Within DFT-LDA, Al5GaP6 (space group P3m1, trigonal) (using the GaAl5As6 cell parameters) (remark: doubtful) is found to have a me* of 0.15 m₀.
Within WC, Mn2CaP2 (space group P-3m1, trigonal) (using the SrMn2P2 cell parameters) is found to have a net magnetic moment μ of 0.74 μB/atom.
Ir2ZnB2 (space group I4/mmm) (-3.6% biaxial strain in the (001) plane) was studied in PET-OMAD-S+D3(BJ) (machine-learned potential) (remark: without LO-TO splitting), where its highest optical phonon frequency at Γ equals 743 1/cm.
Within GGA-PBE, AlGaSc2O6 (space group Cm, monoclinic) is found to have a me* of 0.46 m₀.
Within r²SCAN, GaSe (space group F-43m, cubic) (remark: doubtful: it includes the strain energy of another functional's geometry) is found to have a ΔE (vs. P63mc phase) of 468.3 meV per atom.
Within r²SCAN, Ni2Pd2Pt3 (space group R3m, rhombohedral) is found to have a net magnetic moment μ of 0.39 μB/atom.
Within DFT-LDA, Ni2Ir3RuSi3 (space group P3m1, trigonal) is found to have a density of states within about 0.2 eV of the Fermi energy of 0.686 states/eV per atom.
Within GGA-PBE, CoMnSb2As2 (space group Pm, monoclinic) (pressurized to 8 GPa) is found to have a unit-cell parameter a of 5.486 Å, a b lattice parameter of 3.020 Å, a c-axis length of 6.168 Å, a mass per unit volume of 8.243 g/cm3, a mean nearest-neighbour distance of 2.406 Å and a distance from manganese to the closest atom in its first coordination shell of 2.361 Å.
SnO (space group Pmn21) was studied in rVV10, where its unit-cell parameter a equals 3.409 Å, its b lattice parameter equals 5.887 Å, its c-axis length equals 3.927 Å, its mass per unit volume equals 5.676 g/cm3, its mean nearest-neighbour distance equals 2.167 Å and its distance from oxygen to the closest atom in its first coordination shell equals 2.167 Å. In the lab, SnO (tP4, P4/nmm) shows a density of 6.45 g/cm³.
Within PET-OMat-S (machine-learned potential), CdZnSe2 (space group Cm) (-1.6% biaxial strain in the (001) plane) is found to have an energy relative to the unstrained structure of 3.134 meV per atom and an average in-plane stress (tensile positive) of -1.196 GPa.
HgSnSe2 (space group R-3m, rhombohedral) was studied in r²SCAN, where its enthalpy of formation equals -0.27 eV/atom.
bcc Fe was studied in DFT-LDA, where its density of states within about 0.2 eV of the Fermi energy equals 0.945 states/eV per atom, its mean carrier speed at the Fermi energy equals 4.291 10⁵ m/s, its spin polarization near EF equals 40.02 %, its Hill shear modulus equals 117.5 GPa, its E_VRH equals 305.8 GPa and its stiffness matrix element C11 equals 367.2 GPa. As measured, it has a shear modulus of 80 GPa (average value for common material), a Young's modulus of 210 GPa (α, 293 K) and a C11 of 243.1 GPa (bcc).